Simulation summary

With PBEsol, we obtain for VNbO4 in Cm a minimum pair distance r_min around V sites of 1.737 Å.
Calculations on HfVO₄ in P2₁/c, no. 14 with PBEsol yield a minimum pair distance r_min around V sites of 1.906 Å.
With PBE, we obtain for TiVO₄ in P2₁/c, no. 14 a minimum pair distance r_min around V sites of 1.913 Å.
With PBEsol, we obtain for VNbS₄ in P2/m, no. 10 a minimum pair distance r_min around V sites of 2.320 Å.
With PBE, we obtain for B-phase VO₂ a minimum pair distance r_min around V sites of 1.702 Å.